Simulation summary

compound & symmetry & system & functional & result & measured \\
\hline
YMn3Al4O12 & Im-3 & - & r²SCAN+U & volumetric mass density 4.98 g/cc; ΔE vs. competing phases -3 meV per atom & - \\
MnBr2 & Pnnm & - & HSE06 & HSE06 band gap reduction on ferromagnetic spin alignment 0.32 eV; HSE06 band gap Eg for ferromagnetic ordering 3.70 eV & - \\
CaTi2O4 & Cmcm & - & r²SCAN+U & volumetric mass density 4.28 g/cc; ΔE vs. competing phases -65 meV per atom & - \\
Lu4O4SeS & P2/c & - & PBE & atomic volume 16.1 Å³/atom & - \\
NaBaGa2Sn2 & P63/mmc & without spin polarization & r2SCAN & calculated band gap Eg 0.00 eV & - \\
Sc4NiAs & I422 & - & PBE & largest local moment 0.14 μ_B; saturation magnetisation μ_0M_s 0.12 T; Fermi-level spin polarization magnitude 27 %; energy by which FM order is favored over the best competing order 1 meV per magnetic atom & - \\
SrVH2O & I4/mcm & - & r2SCAN & calculated band gap Eg 1.57 eV & - \\
ZrCoAl5 & P4/mmm & - & r2SCAN & magnetization M 0.00 μB per atom & - \\
AuInI4 & I-4 & - & HSE06 & atomic volume 45.0 Å³/atom & - \\
CoIBr & I212121 & - & r²SCAN+U & maximal altermagnetic spin-splitting energy 0.49 eV; mean altermagnetic band splitting 0.075 eV; stabilization energy of the best altermagnetic state over the best non-altermagnetic state 6.0 meV per magnetic atom & - \\
RbScTe2 & R-3m & - & r2SCAN & volumetric mass density 4.67 g/cc; cohesive energy 3.80 eV atom⁻¹ & - \\
NiFe2O4 & P-1 & - & r²SCAN+U & volumetric mass density 5.35 g/cc & NiFe2O4 (spinel, Fd-3m): density = 5.313 g/cm³ \\